Simulation summary

* InS (space group P63/mmc, hexagonal): r²SCAN+rVV10 density 4.61 g/cm^3, E_compound − E_competing phases 13 meV/atom, E_coh 3.55 eV per atom [measured: InS (orthorhombic, Pnnm): density = 5.2 g/cm³ (298 K)]